First-principles data

bond-switching model of amorphous SiO2 at normal density, one CH4 molecule, at one cell's bottleneck, in a ring of 8 Si and 8 O atoms, centred 2.13 Å from the nearest atom of the undisturbed glass, closest contact H to O 2.18 Å by r2SCAN on r2SCAN+rVV10 geometries (remark: not checked against measurements; the glass is a bond-switching model) → gas permeation barrier, taken as the maximum insertion energy along the easiest path through the glass with respect to the free gas 1.64 eV, energy barrier for diffusion along the easiest path through the glass (highest point minus lowest-energy site) 1.69 eV
amorphous organosilicate dielectric (SiCOH) averaging 0.67 methyl groups per silicon atom (simulated as Si27C18O45H54), one NO molecule, at one cell's bottleneck, centred 1.74 Å from the nearest atom of the undisturbed glass, closest contact O to H 2.51 Å by r2SCAN on r2SCAN+rVV10 geometries (remark: not checked against measurements; the glass is a bond-switching model; the search can miss sites where the gas takes an electron or reacts; what the saddle joins is unconfirmed; the top is approximate, as no saddle converged) → gas permeation barrier, taken as the maximum insertion energy along the easiest path through the glass with respect to the free gas 0.07 eV